La3In (I4/mmm) by r²SCAN → colour CIELAB (L*) 85, colour CIELAB (a*) 0.00, colour CIELAB (b*) 0.00, colour CIELAB (C*) 0.00
SbSI (Pnma) by r2SCAN+rVV10 → formation energy -0.34 eV per atom [experimental value: SbSI (phase not stated): formation enthalpy = -25.4 kcal/mol (vapour pressure measurement)]
La₄Co₃In₁₆ (P4/mmm) by r²SCAN → mean Bader charge (La) 1.26 e, mean Bader charge (Co) -0.44 e, mean Bader charge (In) -0.23 e
YScNiRu (P4mm) by r²SCAN → reflectance (450 nm) 42 %, reflectance (550 nm) 45 %, reflectance (633 nm) 52 %, reflectance (650 nm) 53 %